Simulation summary

* HfTi₂Al₂ (P4/mbm): r2SCAN mean Bader basin volume V_Bader of Hf 20.5 Å³, mean Bader basin volume V_Bader of Ti 13.2 Å³, mean Bader basin volume V_Bader of Al 20.9 Å³
* CsAgZnI₄ (P2₁/m): r²SCAN+rVV10 mean Bader basin volume V_Bader of Cs 41.0 Å³, mean Bader basin volume V_Bader of Ag 24.2 Å³, mean Bader basin volume V_Bader of Zn 14.9 Å³, mean Bader basin volume V_Bader of I 48.2 Å³
* LiSc₂SnO (P4/mmm): r2SCAN mean Bader basin volume V_Bader of Li 3.4 Å³, mean Bader basin volume V_Bader of Sc 11.7 Å³, mean Bader basin volume V_Bader of Sn 40.2 Å³, mean Bader basin volume V_Bader of O 14.1 Å³
* MgTaB₄ (P6/mmm): r2SCAN mean Bader basin volume V_Bader of Mg 5.0 Å³, mean Bader basin volume V_Bader of Ta 11.5 Å³, mean Bader basin volume V_Bader of B 9.9 Å³
* Nb6GeSb (Pm-3): r2SCAN mean Bader basin volume V_Bader of Nb 16.6 Å³, mean Bader basin volume V_Bader of Ge 19.6 Å³, mean Bader basin volume V_Bader of Sb 22.7 Å³
* La₈GeTe₄S₃ (R3̄m): r²SCAN+rVV10 mean Bader basin volume V_Bader of La 24.0 Å³, mean Bader basin volume V_Bader of Ge 35.3 Å³, mean Bader basin volume V_Bader of Te 41.6 Å³, mean Bader basin volume V_Bader of S 29.3 Å³
* NdRhGe (Pnma): r2SCAN mean Bader basin volume V_Bader of Nd 19.4 Å³, mean Bader basin volume V_Bader of Rh 21.0 Å³, mean Bader basin volume V_Bader of Ge 19.3 Å³
* Mg2Pd3Zn4 (C2/m): r2SCAN mean Bader basin volume V_Bader of Mg 5.4 Å³, mean Bader basin volume V_Bader of Pd 20.8 Å³, mean Bader basin volume V_Bader of Zn 15.0 Å³
* PtCuZnAl (F-43m): r2SCAN mean Bader basin volume V_Bader of Pt 24.1 Å³, mean Bader basin volume V_Bader of Cu 13.2 Å³, mean Bader basin volume V_Bader of Zn 10.9 Å³, mean Bader basin volume V_Bader of Al 6.1 Å³
* KPd₂Sb₂ (C2/m): r²SCAN+rVV10 mean Bader basin volume V_Bader of K 19.7 Å³, mean Bader basin volume V_Bader of Pd 22.4 Å³, mean Bader basin volume V_Bader of Sb 28.7 Å³
* BiAs₃ (R3̄m): r²SCAN+rVV10 mean Bader basin volume V_Bader of Bi 28.3 Å³, mean Bader basin volume V_Bader of As 25.5 Å³
* V3FeAs4 (Pm): r2SCAN mean Bader basin volume V_Bader of V 10.7 Å³, mean Bader basin volume V_Bader of Fe 11.3 Å³, mean Bader basin volume V_Bader of As 21.1 Å³
* Pd₄Cu₃As₂ (P3̄m1): r2SCAN mean Bader basin volume V_Bader of Pd 15.6 Å³, mean Bader basin volume V_Bader of Cu 11.5 Å³, mean Bader basin volume V_Bader of As 14.9 Å³
* UPt4Ge12 (Im-3): r2SCAN mean Bader basin volume V_Bader of U 23.1 Å³, mean Bader basin volume V_Bader of Pt 21.8 Å³, mean Bader basin volume V_Bader of Ge 17.6 Å³
* Ge(PO₄)F (Pnma): r2SCAN mean Bader basin volume V_Bader of Ge 5.7 Å³, mean Bader basin volume V_Bader of P 2.7 Å³, mean Bader basin volume V_Bader of O 14.0 Å³, mean Bader basin volume V_Bader of F 12.4 Å³
* Cu₄HgF₁₂ (Immm): r2SCAN mean Bader basin volume V_Bader of Cu 7.6 Å³, mean Bader basin volume V_Bader of Hg 15.8 Å³, mean Bader basin volume V_Bader of F 13.5 Å³
* RbFeCrS₃ (P2₁/m): r2SCAN mean Bader basin volume V_Bader of Rb 27.0 Å³, mean Bader basin volume V_Bader of Fe 11.7 Å³, mean Bader basin volume V_Bader of Cr 9.9 Å³, mean Bader basin volume V_Bader of S 27.2 Å³
* La₄Ag₂C (C2/m): r2SCAN mean Bader basin volume V_Bader of La 27.6 Å³, mean Bader basin volume V_Bader of Ag 33.1 Å³, mean Bader basin volume V_Bader of C 18.6 Å³
* FeTaSe₂ (P2₁/c): r²SCAN+rVV10 mean Bader basin volume V_Bader of Fe 11.6 Å³, mean Bader basin volume V_Bader of Ta 14.2 Å³, mean Bader basin volume V_Bader of Se 27.2 Å³
* KCuZnS₂ (Cmme): r2SCAN mean Bader basin volume V_Bader of K 22.1 Å³, mean Bader basin volume V_Bader of Cu 16.9 Å³, mean Bader basin volume V_Bader of Zn 12.5 Å³, mean Bader basin volume V_Bader of S 29.4 Å³
* Y₄Mg₃Au₁₀ (Cmce): r2SCAN mean Bader basin volume V_Bader of Y 14.8 Å³, mean Bader basin volume V_Bader of Mg 6.3 Å³, mean Bader basin volume V_Bader of Au 26.5 Å³
* Cu₁₅Au₄Ge (P4/mmm): r2SCAN mean Bader basin volume V_Bader of Cu 11.4 Å³, mean Bader basin volume V_Bader of Au 18.1 Å³, mean Bader basin volume V_Bader of Ge 14.8 Å³
* Ga₂GeBi (I4̄2d): r²SCAN+rVV10 mean Bader basin volume V_Bader of Ga 21.5 Å³, mean Bader basin volume V_Bader of Ge 26.6 Å³, mean Bader basin volume V_Bader of Bi 37.4 Å³
* Fe₂Pt (Fd3̄m): r2SCAN mean Bader basin volume V_Bader of Fe 10.2 Å³, mean Bader basin volume V_Bader of Pt 18.4 Å³